Simulation summary

With PBE0-D3(BJ)//ωB97X-D3(BJ), we obtain for the gas-phase dissociative ionization e⁻ + CH2FBr → CH2Br + F⁺ + 2 e⁻ a minimum energy thermochemically required for the reaction at 0 K of 22.00 eV.
With r²SCAN-D4//ωB97X-D3(BJ), we obtain for e + Ru(CO)4 → CO + Ru(CO)3+ + 2e (dissociative ionization, gas phase) (remark: not checked against measurements) a minimum energy thermochemically required for the reaction at 0 K of 9.58 eV.
Calculations on SnBr⁻ formation by electron attachment to gas-phase SnHBr with loss of a neutral hydrogen atom with r²SCAN-D4//ωB97X-D3(BJ) (remark: not checked against measurements) yield a minimum energy thermochemically required for the reaction at 0 K of 0.94 eV.
Calculations on the gas-phase dissociative electron attachment e⁻ + GaBr2 → GaBr + Br⁻ with CCSD(T)//ωB97X-D3(BJ) (remark: not checked against measurements) yield a minimum energy thermochemically required for the reaction at 0 K of -1.79 eV.
With PBE0-D3(BJ)//ωB97X-D3(BJ), we obtain for electron-induced heterolytic cleavage of gas-phase PI into the P cation and the I anion (remark: not checked against measurements) a minimum energy thermochemically required for the reaction at 0 K of 9.88 eV.
Calculations on the gas-phase dissociative ionization e⁻ + AlCl2(NEtMe) → AlCl(NEtMe)⁺ (rearranged) + Cl + 2 e⁻ with ωB97M-V//ωB97X-D3(BJ) (remark: not checked against measurements) yield a minimum energy thermochemically required for the reaction at 0 K of 11.65 eV.
Calculations on ion-pair production in the gas phase (e + SiFClBr → SiFBr⁺ + Cl⁻ + e) with PBE0-D3(BJ)//ωB97X-D3(BJ) (remark: not checked against measurements) yield a minimum energy thermochemically required for the reaction at 0 K of 9.13 eV.
Calculations on the gas-phase electron-impact dissociative ionization e + TiF4(PH3) → TiF3(PH3)⁺ + F + 2e with PBE0-D3(BJ)//ωB97X-D3(BJ) (remark: not checked against measurements) yield a minimum energy thermochemically required for the reaction at 0 K of 12.65 eV.
With ωB97M-V//ωB97X-D3(BJ), we obtain for the gas-phase dissociative ionization e⁻ + GeCl4(NMe3) → GeCl4⁺ + NMe3 + 2 e⁻ (remark: not checked against measurements) a minimum energy thermochemically required for the reaction at 0 K of 11.58 eV.
Calculations on the fragmentation of an isolated GeF(OH) molecule into GeF⁻ and OH upon electron attachment with r²SCAN-D4//ωB97X-D3(BJ) (remark: not checked against measurements) yield a minimum energy thermochemically required for the reaction at 0 K of 3.43 eV.
With r²SCAN-D4//ωB97X-D3(BJ), we obtain for the gas-phase dissociative ionization e⁻ + HfCl4(SMe2) → HfCl4 + Me2S⁺ + 2 e⁻ (remark: not checked against measurements) a minimum energy thermochemically required for the reaction at 0 K of 9.14 eV.
Calculations on SnFI⁻ formation by electron attachment to gas-phase SnF2I with loss of a neutral fluorine atom with r²SCAN-D4//ωB97X-D3(BJ) (remark: not checked against measurements) yield a minimum energy thermochemically required for the reaction at 0 K of 1.54 eV.